According to HSE06 hybrid DFT, the tantalum–hydrogen complex (Ta_W–H_i) in 2H-WSe2 has a total magnetic moment in charge state 0 of 0 μ_B.

According to r2SCAN with HSE06 band edges, indium substituting for zinc (InZn) in wurtzite ZnO (under the most favorable growth conditions for the defect) (remark: further charges may be stable) has a defect formation enthalpy with the Fermi energy at midgap of -0.65 eV.

According to r2SCAN+rVV10 with HSE06 band edges, lithium substituting for cadmium (LiCd) in InCdPS (space group R3m) (remark: further charges may be stable) has an unpaired electron count at charge 0 of 1 and an unpaired electron count at charge -1 of 0.00.

At the r2SCAN with HSE06 band edges level, a silver-site vacancy (VAg) in Sn2Ag3Si3P6 (space group I-43m) (under the most favorable growth conditions for the defect) shows a defect formation energy of the 0 charge state for EF at the valence band edge of 0.01 eV and a defect formation energy of the -1 charge state for EF at the valence band edge of 0.04 eV.

At the r2SCAN with HSE06 band edges level, silicon substituting for germanium (SiGe) in RhNbGe (space group F-43m) (under the most favorable growth conditions for the defect) shows a defect formation energy of the 0 charge state for EF at the valence band edge of 0.67 eV.

At the r2SCAN with HSE06 band edges level, interstitial O in zinc-blende GeSi (space group F-43m) (in the growth that favours it most) (remark: further charges may be stable) shows a defect formation energy of the 0 charge state for EF at the valence band edge of 2.30 eV and a defect formation energy of the -2 charge state for EF at the valence band edge of 5.25 eV.

According to r2SCAN+rVV10 with HSE06 band edges, As vacancy in chalcopyrite CdSnAs2 (space group I-42d) (in the growth that favours it most) (remark: further charges may be stable) has a defect formation energy of the 0 charge state for EF at the valence band edge of 1.60 eV.

At the r2SCAN with HSE06 band edges level, phosphorus substituting for zirconium (PZr) in ZrO2 (space group Pca21) (under the most favorable growth conditions for the defect) (remark: further charges may be stable) shows a defect formation energy of the 0 charge state for EF at the valence band edge of 3.38 eV and a defect formation energy of the -1 charge state for EF at the valence band edge of 6.35 eV.

At the r2SCAN meta-GGA level, the (110) surface of EuPt2 (space group Fd-3m) (ending in half a plane of Pt over EuPt) shows an isotropic part of the surface stress tensor (positive for tension) of 0.8 N/m.

According to r2SCAN meta-GGA, the (100) face of Al3Ni2La5 (space group Cmcm) (outermost layer La, subsurface Al) has a surface energy of 0.97 J m⁻².

According to r2SCAN meta-GGA, the (100) face of Ca4As2S (space group I-42d) (outermost layer half a layer of Ca, subsurface 2 S, from the bulk band edges) has an electron affinity (EA) of 1.49 eV.

According to r2SCAN+rVV10, the (101) surface of Cu2MgGeTe4 (space group I-42m) (ending in half a plane of Mg over Te) has an isotropic part of the surface stress tensor (positive for tension) of -0.2 N/m.

At the DD-RSH-CAM level, niobium substituting for silicon (NbSi) in sinoite (Si2ON2) shows a trap level Et − Ev (0/+1) of 3.85 eV, a trap depth Ec − Et (0/+1) of 4.29 eV, a trap level Et − Ev (−1/0) of 5.48 eV, a trap depth Ec − Et (−1/0) of 2.65 eV, a trap level Et − Ev (−2/−1) of 7.28 eV and a trap depth Ec − Et (−2/−1) of 0.85 eV.

At the r2SCAN+rVV10 level, the (100) face of ZrTeSeS (space group P21/m) (outermost layer Se, subsurface S) shows an isotropic part of the surface stress tensor (positive for tension) of 0.1 N/m.

At the r2SCAN with HSE06 band edges level, a native copper interstitial (Cu_i) in CuLaS2 (space group P21/c) (under the most favorable growth conditions for the defect) shows a defect formation energy of the +1 charge state for EF at the valence band edge of -0.37 eV and a defect formation energy of the -1 charge state for EF at the valence band edge of 3.72 eV.

According to r2SCAN meta-GGA, the (211) face of Au3Y3Sb4 (space group I-43d) (outermost layer Sb, subsurface Y, from the bulk band edges) has an electron affinity (EA) of 3.71 eV.

According to r2SCAN with HSE06 band edges, an interstitial lithium atom (Li_i) in beta-AlF3 (under the most favorable growth conditions for the defect) has a defect formation energy of the +1 charge state for EF at the valence band edge of -6.19 eV, a defect formation energy of the 0 charge state for EF at the valence band edge of 3.17 eV and a defect formation energy of the -1 charge state for EF at the valence band edge of 14.14 eV.

At the DD-RSH-CAM level, a silicon antisite on the gallium site (SiGa) in Ga2SiSe (space group I-42d) shows a trap level Et − Ev (0/+1) of 1.61 eV, a trap depth Ec − Et (0/+1) of 0.21 eV, a trap level Et − Ev (−1/0) of 1.71 eV and a trap depth Ec − Et (−1/0) of 0.12 eV.

According to HSE06 hybrid DFT, an antimony-site vacancy (VSb) in anti-La2O3-type Mg3Sb2 (remark: further charges may be stable) has a trap level Et − Ev (0/+1) of 0.62 eV and a trap depth Ec − Et (0/+1) of 0.00 eV.

At the r2SCAN with HSE06 band edges level, an oxygen-site vacancy (VO) in Ba7ZrB6O18 (space group R-3) (frac. coords [0.04, 0.87, 0.17], Wyckoff symbol 18f) shows a zero-phonon line for electron capture in charge state +2 of 2.90 eV, a reorganization energy for electron capture by the q = +2 defect of 1.87 eV, an average phonon energy for electron capture in charge state +2 of 46 meV, a S (Huang–Rhys, lower bound) for e⁻ capture at q = +2 of 40.6, a classical energy barrier to non-radiative electron capture by the defect in charge state +2 of 0.14 eV and an emission peak energy for radiative electron capture in charge state +2 of 1.03 eV.

According to r2SCAN meta-GGA, the (31-2) surface of SbP3O9 (space group Cc) (ending in O over O and O and, on the other side, ending in SbO2 over O) has a mean specific surface energy of 0.71 J m⁻² and an average tensile surface stress (τ11 + τ22)/2 of 0.1 N/m.

At the r2SCAN with HSE06 band edges level, Be on Ge's site in BeGeAs2 (space group I-42d) (in the growth that favours it most) (remark: further charges may be stable) shows a defect formation enthalpy with the Fermi energy at midgap of 0.15 eV.

At the r2SCAN with HSE06 band edges level, iridium substituting for gallium (IrGa) in beta-Ga2O3 (Wyckoff position 4i (0.34, 0, 0.19)) shows an unpaired electron count at charge +2 of 2, an unpaired electron count at charge +1 of 1 and an unpaired electron count at charge 0 of 0.00.

According to r2SCAN with HSE06 band edges, La on Ca's site in Ba2CaUO6 (space group C2/m) (remark: further charges may be stable) has a trap level Et − Ev (0/+1) of 3.06 eV and a trap depth Ec − Et (0/+1) of 1.05 eV.

According to r2SCAN meta-GGA, the (100) face of Ti2La5O12 (space group C2/m) (outermost layer LaTi2O4, subsurface 4 O) has a work function Φ of 3.71 eV.

At the HSE06 on a learned potential's paths level, magnesium hopping between interstitial positions in HfMgO3 (space group R3c) (ion charge: 2, path: the easiest) shows a diffusion energy barrier of 1.99 eV.

According to r2SCAN with HSE06 band edges, Co on Al's site in wurtzite AlN (space group P63mc) has an unpaired electron count at charge +2 of 0.00, an unpaired electron count at charge +1 of 5, an unpaired electron count at charge 0 of 4, an unpaired electron count at charge -1 of 3 and an unpaired electron count at charge -2 of 2.

According to r2SCAN meta-GGA, a neutral copper-site vacancy (VCu) in CdCu2SiS4 (space group Pmn21) (Cu-rich limit) has an energy of formation of 0.53 eV.

At the r2SCAN meta-GGA level, the (101) face of chalcopyrite-type ZnGeP2 (outermost layer half a layer of P, subsurface Zn, P and Ge, from the bulk band edges) shows an electron affinity (EA) of 3.51 eV. Measurements on ZnGeP2 (I-42d) find an electron affinity of 3.5 eV.

At the HSE06 hybrid DFT level, an interstitial chromium atom (Cr_i) in bixbyite Dy2O3 (remark: further charges may be stable; 4f levels left out) shows a trap level Et − Ev (0/+1) of 4.71 eV and a trap depth Ec − Et (0/+1) of 0.78 eV.

According to r2SCAN with HSE06 band edges, sulfur substituting for phosphorus (SP) in PdP2 (space group C2/c) (under the most favorable growth conditions for the defect) (remark: further charges may be stable) has a defect formation energy of the +1 charge state for EF at the valence band edge of -0.01 eV, a defect formation energy of the 0 charge state for EF at the valence band edge of 0.98 eV and a defect formation energy of the -1 charge state for EF at the valence band edge of 2.27 eV.

According to HSE06 hybrid DFT, the (11-20) face of AuCsF6 (space group R-3) (outermost layer F, subsurface F and F, from the bulk band edges) has an electron affinity (EA) of 5.92 eV.